DFT results

compound  case  method  remark  result
8-formula-unit SrTiO3 perovskite supercell with 1 Y substituted for Sr and 1 Al for Ti  monodomain at 0 K and constant strain, one unstressed quasi-random configuration, SG P1, pseudocubic lattice parameters a ≤ b ≤ c  LDA  the same calculation in r2SCAN+rVV10 missed its lab check; the cell is polar, so this may be a frozen ferroelectric's response; omits the quantum motion that keeps real SrTiO3 non-polar  differential permittivity along a averaged over fields from −1 to +1 MV/cm 113; ΔP_a at E = 1 MV/cm (stiffer polarity) 8.92 μC cm⁻²; W_st (1 MV/cm, E ∥ a, stiffer sense) 3.95 J/cm³; induced polarization along the a axis at 1 MV/cm for the softer field polarity 10.95 μC cm⁻²; a-axis stored energy density U at 1 MV/cm for the softer polarity 4.88 J/cm³
rutile-phase TiO2 containing 1 V in place of Ti and 1 N in place of O per 8 formula units  most stable arrangement identified, unstressed, Cm (No. 8), ideal rutile frame with a ≤ b, mechanically clamped monodomain at 0 K  LDA  the same calculation in r2SCAN+rVV10 missed its lab check; the cell is polar, so this may be a frozen ferroelectric's response; undoped rutile TiO2 comes out much too soft  effective k value along c over ±1 MV/cm 182; field-induced polarization at 1 MV/cm along c (stiffer field polarity) 14.16 μC cm⁻²; energy storage density at 1 MV/cm in the stiffer direction along the c axis 6.63 J/cm³; field-induced polarisation along c at 1 MV/cm, softer sense 17.91 μC cm⁻²; stored energy density at 1 MV/cm along c (softer field polarity) 9.03 J/cm³
LaScO3 perovskite  film with -1% equibiaxial strain in the (001) plane, P21/m symmetry, axes a_pc ≤ b_pc, monodomain, cell fully clamped, 0 K  r2SCAN+rVV10 with PBEsol's Born charges and ε∞  not checked against measurements  large-signal out-of-plane permittivity over ±1 MV/cm 30.5; P_ind normal to the film (E = 1 MV/cm) 2.61 μC cm⁻²; volumetric energy storage density (ESD) at 1 MV/cm applied across the film thickness 1.30 J/cm³
(110)-oriented SrTiO3/BaTiO3 perovskite superlattice  1 and 3 cation planes in turn, stress-free, space group Pm, pseudocubic axes a ≤ b, single domain at 0 K and fixed strain  r2SCAN+rVV10 with PBEsol's Born charges and ε∞  this method missed its lab check; the cell is polar, so this may be a frozen ferroelectric's response; omits the quantum motion that keeps real SrTiO3 non-polar  k value normal to the layers between fields of ±1 MV/cm 80.7; induced polarization P_ind (1 MV/cm, E ⊥ layers) 7.06 μC cm⁻²; energy storage density at 1 MV/cm perpendicular to the layers 3.74 J/cm³
BaZrO3 perovskite  film with 0% equibiaxial strain in the (110) plane, P-1 symmetry, axes a_pc ≤ b_pc, monodomain, cell fully clamped, 0 K  PBEsol  not checked against measurements; its symmetry isn't settled  large-signal out-of-plane permittivity over ±1 MV/cm 54.9; P_ind normal to the film (E = 1 MV/cm) 4.77 μC cm⁻²; volumetric energy storage density (ESD) at 1 MV/cm applied across the film thickness 2.40 J/cm³
(111)-oriented SrTiO3/CaTiO3 perovskite superlattice  1 and 1 cation planes in turn, stress-free, space group Pmn21, pseudocubic axes a ≤ b ≤ c, single domain at 0 K and fixed strain  LDA  the same calculation in r2SCAN+rVV10 missed its lab check; the cell is polar, so this may be a frozen ferroelectric's response; omits the quantum motion that keeps real SrTiO3 non-polar  k value normal to the layers between fields of ±1 MV/cm 151; polarization induced by 1 MV/cm (normal to the layers, in the stiffer sense) 10.84 μC/cm²; energy density stored at 1 MV/cm (normal to the layers, in the stiffer sense) 4.87 J/cm³; polarization induced by 1 MV/cm (normal to the layers, in the softer sense) 15.77 μC/cm²; energy density stored at 1 MV/cm (normal to the layers, in the softer sense) 8.05 J/cm³
rutile-phase TiO2 with 1 substitutional Hf on the Ti sublattice per 8-formula-unit supercell  single-domain (001) film, 0% epitaxial strain, C2/m phase, parent rutile axes a ≤ b, T = 0 K, fixed strain  r2SCAN+rVV10 with PBEsol's Born charges and ε∞  this method missed its lab check; undoped rutile TiO2 comes out much too soft  large-signal out-of-plane permittivity over ±1 MV/cm 212; P_ind normal to the film (E = 1 MV/cm) 18.68 μC cm⁻²; volumetric energy storage density (ESD) at 1 MV/cm applied across the film thickness 8.64 J/cm³
Ruddlesden-Popper Sr3Ti2O7 with 2 Al for Ti and 1 O vacancy in 2 formula units  lowest arrangement found, stress-free, space group Cmmm, the ideal Ruddlesden-Popper cell's axes a ≤ b, single domain at 0 K and fixed strain  LDA  the same calculation in r2SCAN+rVV10 missed its lab check  dielectric constant along b between fields of ±1 MV/cm 24.1; change in polarization along b on applying 1 MV/cm 2.04 μC cm⁻²; charged energy density for a b-axis field of 1 MV/cm 1.03 J/cm³